DFT results

Crystal	Symmetry	Case	Theory	Remark	Result
FO4PSn	No. 62	-	the Bethe-Salpeter equation for an X-ray absorption spectrum (on r2SCAN's bands)	at one of O's 3 sites	BSE-calculated cross-section σ at the first peak of the oxygen K-edge NEXAFS spectrum 0.81 Mb
AgCaLiPdSb2	No. 160	-	DFT-PBEsol	-	calculated energy gap 0.00 eV
intermetallic ZnGa3Al4	No. 123	-	DFT-r2SCAN	-	net spin moment 0.00 Bohr magnetons per atom
antiperovskite NSbSr3	-	-	r2SCAN+rVV10	-	net spin moment 0.00 Bohr magnetons per atom
Bi3K3O18Ti4V2	No. 3	-	DFT-r2SCAN	-	incompressibility 65 GPa
Sc4Ga4Ti7GeNb4Sb4O48	Cm	(100) surface	DFT-r2SCAN	-	surface energy γ 1.06 J/m²
Nb(BO3)(TeO3)	P3	-	r2SCAN+rVV10	-	volume 12.4 Å³/atom
magnesium fluoroborate	No. 164	-	G0W0@r2SCAN	-	smallest direct bandgap in single-shot GW (G₀W₀) with spin–orbit effects 14.24 eV; lowest direct bandgap relative to the fundamental bandgap (one-shot GW with spin-orbit interaction) 0.12 eV